DFT results

With r2SCAN, we obtain for an O atom (bonded to 1 In and 2 Ga at 1.83 to 2.17 Å) in melt-quenched amorphous InGaZnO$_{4}$ (quench rate 270 K/ps) (melt-quench model no. 7, without defects) (remark: such values missed their lab check; a learned potential made the glass) a quadrupole coupling C_Q of ¹⁷O of 5.05 MHz and a field-gradient asymmetry η of 0.59.